First-principles data

PBEsol gives Al2PAs (space group R3m) (-1% uniaxial strain along [1-100]) a cell parameter a of 3.915 Å, a cell parameter along the c axis of 19.35 Å, a crystal density of 3.079 g cm⁻³, a ⟨dNN⟩ of 2.388 Å, a shortest P–neighbor distance in the first coordination shell of 2.370 Å and a maximum distance from P to its first-shell neighbors of 2.393 Å.
MACE-MPA-0+D3(BJ) (machine-learned potential) predicts that Pb3ZrTi2O9 (space group Pm) (uniaxially strained by -1.5% along [010]) has a V/N of 14 Å³/atom.
LDA gives NbGeO4 (space group Cmmm) a computed bandgap of 0.0 eV.
PBEsol gives β-germanium nitride (biaxially strained by -1.2% in the (0001) plane) a computed bandgap of 2.2 eV.
HSE06 predicts that a two-dimensional (2D) nanosheet of TlGaSSe (remark: doubtful) has an ionization energy of 6.3 eV.
vdW-DF-cx predicts that WMo (space group Cmmm) ((100) plane strained biaxially by +2%, remaining dimensions unchanged) has a computed bandgap of 0.0 eV.
MACE-MPA-0 (machine-learned potential) gives AuIn4 (space group Ccce) a V/N of 26 Å³/atom.
PBE+D3(BJ) gives Ta2SSe3 (space group P3m1) a formation enthalpy of -0.9 eV atom⁻¹.